Within hybrid DFT (HSE06), a Tc atom occupying an In lattice site in bixbyite In2O3 (Ia-3, #206) (in its lowest form at each charge) (remark: the supercell may bias an open shell's anisotropy; not checked against measurements) is found to have a formation energy shift per percent of tensile biaxial (001) strain, q = +1, at E_F = E_V of 55 meV/%, a dE_f/dε for uniaxial stress ∥ [110] (ε > 0 in tension, q = +1, E_F = E_VBM, min. over orientations) of 12 meV/% and an upper limit over orientations of the formation energy vs. tensile strain slope, uniaxial stress along [110], charge +1, Fermi energy at the valence band edge of 25 meV/%. the reaction CH2CHCCH* + O* → CHCHCCH* + OH* on Rh(211) was studied in rev-vdW-DF2 (remark: not checked against measurements), where its energy of reaction with all species adsorbed separately equals -0.15 eV. Within r2SCAN with HSE06 band edges, an Y atom occupying a Hf lattice site in ordered Hf0.5Zr0.5O2 (Cmmm, #65) (with the pure elements as reservoirs) (remark: not checked against measurements) is found to have a defect formation energy E^f for a mid-gap Fermi level of 0.86 eV and a defect charge state q (E_F at midgap) of -1 e. BCl3 on the unhydroxylated, clean rutile SnO2(110) slab (coverage 0.78 per nm², intact) was studied in HSE06-D3//r2SCAN+rVV10 (remark: not checked against measurements; depends on the slab's thickness; at best metastable, as a reacted form is lower in r2SCAN+rVV10), where its binding energy to the surface (negative if bound) equals -1.19 eV.